r²SCAN shifted to the HSE06 gap gives CsBiCr2O8 [C2/m] a direct optical absorption onset E_onset at 1 μm⁻¹ of 3.19 eV, a calculated E_onset − Eg of 0.40 eV, a direct optical absorption onset E_onset at 10 μm⁻¹ of 3.37 eV, a coefficient of direct absorption for 589 nm light of 0.00 per μm and a maximum theoretical PV efficiency for a 0.5-micrometer-thick absorber (direct absorption only) of 2.4 %.
r²SCAN+rVV10 gives sodium gold antimonide (Na₂AuSb) [Cmcm, No. 63] a Vzz at the Na nucleus of -0.49 ×10²¹ V/m², an EFG asymmetry (Na) of 0.09, a Na quadrupolar coupling magnitude of 1.24 MHz, a frequency of the uppermost Na NQR line of 0.620 MHz, a Vzz at the Sb nucleus of -14.1 ×10²¹ V/m² and an EFG asymmetry (Sb) of 0.27.